Computed values

Calculations on the aqueous-phase hydrolysis of the Ga-P linkage by H3O⁺ in the Ga(OH)2(H2O)-PH2 cluster representing GaP (microsolvated by 3 additional H2O, c(etchant) = 1 mol/L, bond hydrolysis) with r2SCAN-D4/SMD//B3LYP-D4 (remark: this method missed its lab check; the metal has fewer neighbors than in many solids, so may react far more easily than its film; the metal may hold too few waters; ωB97M-V's barriers on metals are below measured ones) yield a largest free energy barrier at 25 °C measured from the reactants or any preceding minimum of 51.8 kJ mol⁻¹ and a log10 of the pseudo-first-order Eyring rate constant per bond in s⁻¹ at 25 °C and 1 mol/L etchant of 3.7.

With r2SCAN-D4/SMD//B3LYP-D4, we obtain for germanium-silicon bond oxidation by an aqueous etchant of H2O2 plus NH3 in the GeH2(SiH3)-SiH3 cluster used to model SiGe (3 additional explicit water molecules, 1 M preassociated etchant, stepwise oxidation) (remark: this method missed its lab check; the vibrations don't confirm a saddle; ωB97M-V's barriers for Ge and SiGe are far above those from measured etch rates) a largest free energy barrier at 25 °C measured from the reactants or any preceding minimum of 76.4 kJ mol⁻¹ and a log10 k (Eyring, per bond, k in s⁻¹, 25 °C, 1 M preassociated etchant) of -0.6.

With PBE0-D3(BJ)/SMD//B3LYP-D4, we obtain for hydrolytic scission by liquid water of the phosphorus–oxygen bond in PO(OH)2-OPO(OH)2 (a cluster representing phosphorus-doped silica glass) (3 further explicit waters, in pure water, an alternative to the lowest path found, dissociative path) (remark: this method missed its lab check; rough, as a constrained structure stands in for a saddle) a largest free energy barrier at 25 °C measured from the reactants or any preceding minimum of 125.6 kJ mol⁻¹.

With ωB97M-V/SMD//B3LYP-D4, we obtain for Si–N bond cleavage in Si(CH3)3-NHSiH3 (a cluster model of SiCN) by F⁻ in aqueous solution (3 extra explicit H2O, [etchant] = 1 M, direct route, no adduct) (remark: this method missed its lab check; ωB97M-V's Si-N barriers are far below those from measured etch rates) a largest free energy barrier at 25 °C measured from the reactants or any preceding minimum of 105.3 kJ mol⁻¹, a log10 of the pseudo-first-order Eyring rate constant per bond in s⁻¹ at 25 °C and 1 mol/L etchant of -5.7 and a log_10 of the per-bond second-order Eyring rate constant (M⁻¹ s⁻¹) at 25 °C in the dilute limit of -5.7.

Calculations on the aqueous-phase hydrolysis of the In-P linkage by H3O⁺ in the In(OH)2(H2O)-PH2 cluster representing InP (microsolvated by 3 additional H2O, c(etchant) = 1 mol/L, bond hydrolysis) with LC-ωPBE-D3(BJ)/SMD//B3LYP-D4 (remark: this method missed its lab check; the metal has fewer neighbors than in many solids, so may react far more easily than its film; the metal may hold too few waters; ωB97M-V's barriers on metals are below measured ones) yield a largest free energy barrier at 25 °C measured from the reactants or any preceding minimum of 78.5 kJ mol⁻¹ and a log10 of the pseudo-first-order Eyring rate constant per bond in s⁻¹ at 25 °C and 1 mol/L etchant of -1.0.

With ωB97M-V/SMD//B3LYP-D4, we obtain for the aqueous cleavage of the B-O bond of B(OH)2-OPO(OH)2 (a cluster model of borophosphosilicate glass) by HF2⁻ (microsolvated by 3 extra waters, 1 mol/L etchant, associative route) (remark: this method missed its lab check) a largest free energy barrier at 25 °C measured from the reactants or any preceding minimum of 33.1 kJ mol⁻¹ and a log10 of the pseudo-first-order Eyring rate constant per bond in s⁻¹ at 25 °C and 1 mol/L etchant of 7.0.

With ωB97M-V/SMD//B3LYP-D4, we obtain for the aqueous cleavage of the Si-O bond of Si(CH3)(OH)2-OSi(OH)3 (a cluster model of a low-k organosilicate) by H3PO4 (3 further explicit waters, etchant at 1 mol/L, a second alternative to the lowest path found, associative path) (remark: this method missed its lab check) a largest free energy barrier at 25 °C measured from the reactants or any preceding minimum of 98.1 kJ mol⁻¹.

Calculations on the aqueous-phase oxidation of SiF3-GeH3 (a cluster representing SiGe) at the Si-Ge bond by the HO2⁻ ion (3 additional explicit water molecules, 1 M etchant, stepwise oxidation, alternative to the lowest pathway found) with r2SCAN-D4/SMD//B3LYP-D4 (remark: this method missed its lab check; rough, as a constrained structure stands in for a saddle; ωB97M-V's barriers for Ge and SiGe are far above those from measured etch rates) yield a largest free energy barrier at 25 °C measured from the reactants or any preceding minimum of 18.6 kJ mol⁻¹.

With ωB97M-V/SMD//B3LYP-D4, we obtain for H2PO4⁻-assisted hydrolysis of the Si–N bond in Si(NH2)3-NHSiH3 (a silicon nitride cluster model) in aqueous solution (microsolvated by 3 extra waters, 1 mol/L etchant, associative route) (remark: this method missed its lab check; another path, with a much lower barrier, may be taken instead; ωB97M-V's Si-N barriers are far below those from measured etch rates) a largest free energy barrier at 25 °C measured from the reactants or any preceding minimum of 35.8 kJ mol⁻¹, a log10 of the pseudo-first-order Eyring rate constant per bond in s⁻¹ at 25 °C and 1 mol/L etchant of 6.5 and a log_10 of the per-bond second-order Eyring rate constant (M⁻¹ s⁻¹) at 25 °C in the dilute limit of 6.5.

Calculations on the breaking of the Ge-Si bond in a cluster model of SiGe, GeH(GeH3)2-SiH3, on reaction with HF2⁻ in the aqueous phase (3 extra explicit H2O, [etchant] = 1 M, direct route, no adduct) with r2SCAN-D4/SMD//B3LYP-D4 (remark: this method missed its lab check; ωB97M-V's barriers for Ge and SiGe are far above those from measured etch rates) yield a largest free energy barrier at 25 °C measured from the reactants or any preceding minimum of 180.7 kJ mol⁻¹ and a log10 of the pseudo-first-order Eyring rate constant per bond in s⁻¹ at 25 °C and 1 mol/L etchant of -18.9.

Calculations on Si-N bond breaking in silicon nitride (modeled by the cluster Si(NHSiH3)2F-NHSiH3) by an aqueous etchant of HF plus H3PO4 (associative mechanism, 3 additional explicit waters, preformed etchant complex at 1 mol/L) with ωB97M-V/SMD//B3LYP-D4 (remark: this method missed its lab check; ωB97M-V's Si-N barriers are far below those from measured etch rates) yield a Δ‡G at 25 °C (greatest increase from the reactants or any preceding local minimum, counting those off the path) of 73.6 kJ mol⁻¹ and a log10 k (Eyring, per bond, k in s⁻¹, 25 °C, 1 M preassociated etchant) of -0.1.

Calculations on the aqueous oxidation of the Si-H bond of SiH-H on an edge of a ten-atom cage cut from silicon and capped with H, as on a (100) face (a cluster model of silicon) by HO2⁻ (stepwise oxidation mechanism, 3 additional explicit waters, etchant concentration 1 mol/L) with r2SCAN-D4/SMD//B3LYP-D4 (remark: this method missed its lab check) yield a largest free energy barrier at 25 °C measured from the reactants or any preceding minimum of 34.7 kJ mol⁻¹ and a log10 of the pseudo-first-order Eyring rate constant per bond in s⁻¹ at 25 °C and 1 mol/L etchant of 6.7.

Calculations on the wet-etch step in which liquid water breaks the Si-C bond of Si(OH)3-CH2SiH3 (cluster model for SiC or SiCO) (4 further explicit waters, in pure water, an alternative to the lowest path found, dissociative path) with PBE0-D3(BJ)/SMD//B3LYP-D4 (remark: this method missed its lab check; rough, as a constrained structure stands in for a saddle) yield a largest free energy barrier at 25 °C measured from the reactants or any preceding minimum of 190.6 kJ mol⁻¹.

Calculations on H3PO4-assisted hydrolysis of the Si-O bond in SiF3-OB(OH)2 (a borosilicate glass cluster model) in aqueous solution (microsolvated by 3 extra waters, 1 mol/L etchant, associative route) with PBE0-D3(BJ)/SMD//B3LYP-D4 (remark: this method missed its lab check) yield a largest free energy barrier at 25 °C measured from the reactants or any preceding minimum of 39.8 kJ mol⁻¹ and a log10 of the pseudo-first-order Eyring rate constant per bond in s⁻¹ at 25 °C and 1 mol/L etchant of 5.8.

Calculations on aqueous-phase silicon–oxygen bond cleavage by HF in hydrogen silsesquioxane modeled as the SiH(OSiH3)2–OSiH3 cluster (microsolvated by 3 extra waters, 1 mol/L etchant, associative route) with LC-ωPBE-D3(BJ)/SMD//B3LYP-D4 (remark: this method missed its lab check) yield a largest free energy barrier at 25 °C measured from the reactants or any preceding minimum of 61.9 kJ mol⁻¹ and a log10 of the pseudo-first-order Eyring rate constant per bond in s⁻¹ at 25 °C and 1 mol/L etchant of 1.9.

Calculations on Si–O scission by H3PO4(aq) in [SiF3-OB(OH)3]⁻ (borosilicate glass model) (microsolvated by 3 extra waters, 1 mol/L etchant, associative route) with ωB97M-V/SMD//B3LYP-D4 (remark: this method missed its lab check) yield a largest free energy barrier at 25 °C measured from the reactants or any preceding minimum of 27.1 kJ mol⁻¹, a log10 of the pseudo-first-order Eyring rate constant per bond in s⁻¹ at 25 °C and 1 mol/L etchant of 8.1 and a log_10 of the per-bond second-order Eyring rate constant (M⁻¹ s⁻¹) at 25 °C in the dilute limit of 8.3.

Calculations on the splitting of the silicon–hydrogen bond of SiH(SiH3)2–H (a cluster mimicking silicon) by NH3 dissolved in water (3 additional explicit water molecules, 1 M etchant, direct pathway without an adduct, not the lowest path found) with r2SCAN-D4/SMD//B3LYP-D4 (remark: this method missed its lab check) yield a largest free energy barrier at 25 °C measured from the reactants or any preceding minimum of 145.9 kJ mol⁻¹.

Calculations on the aqueous cleavage of the Si-N bond of Si(NH2)2(OH)-NHSiH3 (a cluster model of silicon nitride) by water (helped by ethylenediamine) (3 further explicit waters, etchant at 1 mol/L, an alternative to the lowest path found, associative path) with ωB97M-V/C-PCM//B3LYP-D4 (remark: this method missed its lab check; ωB97M-V's Si-N barriers are far below those from measured etch rates) yield a largest free energy barrier at 25 °C measured from the reactants or any preceding minimum of 72.0 kJ mol⁻¹.

With ωB97M-V/SMD//B3LYP-D4, we obtain for the breaking of the Ge-Si bond in a cluster model of SiGe, Ge(SiH3)F2-SiH3, on reaction with OH⁻ in the aqueous phase (microsolvated by 3 extra waters, 1 mol/L etchant, associative route) (remark: this method missed its lab check; ωB97M-V's barriers for Ge and SiGe are far above those from measured etch rates) a largest free energy barrier at 25 °C measured from the reactants or any preceding minimum of 119.6 kJ mol⁻¹, a log10 of the pseudo-first-order Eyring rate constant per bond in s⁻¹ at 25 °C and 1 mol/L etchant of -8.2 and a log_10 of the per-bond second-order Eyring rate constant (M⁻¹ s⁻¹) at 25 °C in the dilute limit of -0.2.

With ωB97M-V/C-PCM//B3LYP-D4, we obtain for the aqueous oxidation of the Si-Ge bond of SiH2(GeH3)-GeH3 (a cluster model of SiGe) by peracetic acid (3 further explicit waters, etchant at 1 mol/L, an alternative to the lowest path found, multistep oxidation) (remark: this method missed its lab check; ωB97M-V's barriers for Ge and SiGe are far above those from measured etch rates) a largest free energy barrier at 25 °C measured from the reactants or any preceding minimum of 129.5 kJ mol⁻¹.

Calculations on H3PO4-induced Ge-Ge bond breaking in Ge(GeH3)(OH)2-GeH3 (a germanium cluster model) in water (3 additional explicit water molecules, 1 M etchant, direct pathway without an adduct, not the lowest path found) with ωB97M-V/SMD//B3LYP-D4 (remark: this method missed its lab check; ωB97M-V's barriers for Ge and SiGe are far above those from measured etch rates) yield a largest free energy barrier at 25 °C measured from the reactants or any preceding minimum of 143.7 kJ mol⁻¹.

Calculations on the Si(NH2)2F-NHSiH3 + H3PO4 reaction in water (Si–N bond breaking, silicon nitride cluster model) (1 further explicit water, etchant at 1 mol/L, an alternative to the lowest path found, associative path) with LC-ωPBE-D3(BJ)/SMD//B3LYP-D4 (remark: this method missed its lab check; ωB97M-V's Si-N barriers are far below those from measured etch rates) yield a largest free energy barrier at 25 °C measured from the reactants or any preceding minimum of 43.3 kJ mol⁻¹.

With ωB97M-V/SMD//B3LYP-D4, we obtain for the oxidative attack of H2O2 on the Si–Si bond of the SiGeSn model cluster Si(SiH3)(SnH3)(OH)-SiH3 in aqueous solution (3 additional explicit water molecules, 1 M etchant, single-step oxidation) (remark: this method missed its lab check; a lower path may exist; probably too high, as this functional overestimates saddles with a long O-O bond) a largest free energy barrier at 25 °C measured from the reactants or any preceding minimum of 140.0 kJ mol⁻¹, a log10 of the pseudo-first-order Eyring rate constant per bond in s⁻¹ at 25 °C and 1 mol/L etchant of -11.7 and a log_10 of the per-bond second-order Eyring rate constant (M⁻¹ s⁻¹) at 25 °C in the dilute limit of -11.7.

With DLPNO-CCSD(T)/CBS//B3LYP-D4 plus ωB97M-V/SMD solvation, we obtain for the aqueous cleavage of the Si-N bond of Si(NH2)(OH)2-NH2 (a cluster model of silicon nitride) by HF2⁻ (3 further explicit waters, etchant at 1 mol/L, an alternative to the lowest path found, associative path) (remark: this method missed its lab check; ωB97M-V's Si-N barriers are far below those from measured etch rates) a largest free energy barrier at 25 °C measured from the reactants or any preceding minimum of 51.8 kJ mol⁻¹.